DFT results

* reaction Ru(EtCp)* + O* → Ru(cyclo[C(CHCH3)CHCHCHCH])* + OH* on Ru(0001): harmonic transition-state theory on RPBE//rev-vdW-DF2 (remark: the barrier may be too low, as DFT didn't follow the whole path) lg(kf/s⁻¹) at 200 °C, site-normalised, unit coverages -3.2, lg(kf/s⁻¹) at 300 °C, site-normalised, unit coverages -0.5, lg(kf/s⁻¹) at 400 °C, site-normalised, unit coverages 1.4, common logarithm of the rate constant of the back reaction in s⁻¹ per site, at 300 °C and unit coverages 13.1
* elementary step cyclo[C(CH2CH3)CH2CH2CH2CH2CH]* → cyclo[C(CH2CH3)CH2CH2CH2CHCH]* + H* on the Mo(321) surface: harmonic transition-state theory on optB88-vdW//rev-vdW-DF2 (remark: the same calculation in rev-vdW-DF2 missed its lab check on barriers) log10(k1/s⁻¹), forward step, T = 200 °C 11.2, log10(k1/s⁻¹), forward step, T = 300 °C 11.6, log10(k1/s⁻¹), forward step, T = 400 °C 11.9, common logarithm of the rate constant of the back reaction in s⁻¹ per site, at 300 °C and unit coverages 3.1, log10 of the reaction probability per incident gas molecule at 300 °C 0.0